Calculated properties

Compound  Space group  Case  Method  Remark  Result
Al2 Ga1 N5 Si1 Zn1  P21, monoclinic  substitutional Hf impurity at the Al site  the study of a defect in HSE06 (with r2SCAN's lattice and size correction)  -  HSE06 depth of the Hf donor level below the CBM 0.36 eV; acceptor transition level of the defect above the valence band maximum (HSE06) 4.64 eV; deepest defect energy level above the VBM or below the CBM, whichever is closer (DFT-HSE06) 0.36 eV
ordered Ga0.25Al0.75As  P-43m, cubic  substitutional Hf impurity at the Al site  the study of a defect in HSE06 (with r2SCAN+rVV10's lattice and size correction)  -  HSE06 depth of the Hf donor level below the CBM 0.32 eV; deepest defect energy level above the VBM or below the CBM, whichever is closer (DFT-HSE06) 0.32 eV
As2 Ga4 O9  Pbam, orthorhombic  substitutional Hf impurity at the Ga site  the study of a defect in HSE06 (with r2SCAN+rVV10's lattice and size correction)  -  HSE06 depth of the Hf donor level below the CBM 1.09 eV; acceptor transition level of the defect above the valence band maximum (HSE06) 3.81 eV; deepest defect energy level above the VBM or below the CBM, whichever is closer (DFT-HSE06) 1.09 eV
Al2 As3 In1  Cmc21, orthorhombic  substitutional Hf impurity at the Al site  the study of a defect in HSE06 (with r2SCAN+rVV10's lattice and size correction)  -  HSE06 depth of the Hf donor level below the CBM 0.42 eV; deepest defect energy level above the VBM or below the CBM, whichever is closer (DFT-HSE06) 0.42 eV
As1 Be2 In1 Te2  Cmc21, orthorhombic  substitutional Hf impurity at the In site  the study of a defect in HSE06 (with r2SCAN+rVV10's lattice and size correction)  -  HSE06 depth of the Hf donor level below the CBM 0.80 eV; deepest defect energy level above the VBM or below the CBM, whichever is closer (DFT-HSE06) 0.80 eV
Al2 Ge1 N4 Zn1  Pmn21, orthorhombic  substitutional Hf impurity at the Al site  a hydrogen-like model (on r2SCAN's band mass)  a hydrogen-like estimate  HSE06 depth of the Hf donor level below the CBM 0.05 eV; deepest defect energy level above the VBM or below the CBM, whichever is closer (DFT-HSE06) 0.05 eV
Ga1 Nd1 O4 Sr1  Aem2, orthorhombic  substitutional Hf impurity at the Ga site  the study of a defect in HSE06 (with r2SCAN's lattice and size correction)  4f levels left out  HSE06 depth of the Hf donor level below the CBM 0.08 eV; deepest defect energy level above the VBM or below the CBM, whichever is closer (DFT-HSE06) 0.08 eV